We ran transition-state theory on optB88-vdW//r2SCAN+rVV10 (no better than guessing on published processes) on the initial uptake of tetrakis(dimethylamido)hafnium with no inhibitor on W(110), with half a layer of O in threefold hollows (2×1) versus amorphous HfO2 with 6.7 OH per nm² (partial pressure of the precursor: 10 Pa) (remark: r2SCAN+rVV10 missed its lab check on sticking probabilities; first steps on ideal surfaces, not a film's selectivity; one patch of a glass that a learned potential made; this approach missed its lab check on selectivity; uptake on O-covered W may be too high) and found that its log10 of the uptake rate on O-covered W over that on HfO2 (150 °C) is 0.0, its log10 of the uptake rate on O-covered W over that on HfO2 (250 °C) is 0.0 and its log10 of the uptake rate on O-covered W over that on HfO2 (350 °C) is 0.0.